DFT results

compound & symmetry & method & remark & highest Γ-point phonon frequency [cm⁻¹] \\
\hline
MgCu4In & F-43m & DFT-r2SCAN & without LO-TO splitting & 306 \\
HfLa$_6$O$_{12}$ & R-3 & DFT-r2SCAN & has imaginary modes; without LO-TO splitting & 616 \\
InLiO$_4$Si olivine & - & DFT-r2SCAN & without LO-TO splitting & 1045 \\
KMnPO3F3 & P21/c & r²SCAN+U & without LO-TO splitting & 1160 \\
CoCrCuO$_4$ & P4$_1$22 & r²SCAN+U & without LO-TO splitting & 667 \\
C$_2$CaO$_6$Sn & R-3 & DFT-r2SCAN & has imaginary modes; without LO-TO splitting & 1423 \\
MoO$_5$S & P-1 & r²SCAN+U & without LO-TO splitting & 1161 \\
F$_6$SnZr & Cmme & r²SCAN+rVV10 & has imaginary modes; without LO-TO splitting & 559 \\
Ca$_3$NbO$_6$ & P2$_1$/c & DFT-r2SCAN & has imaginary modes; without LO-TO splitting & 724 \\
Mg2FeIrO6 & R3 & r²SCAN+U & without LO-TO splitting & 707 \\
Ag$_2$Cu$_3$F$_8$ & C2/m & DFT-r2SCAN & without LO-TO splitting & 488 \\
Cr$_2$GaO$_8$Rb & C2/m & DFT-r2SCAN & without LO-TO splitting & 1038 \\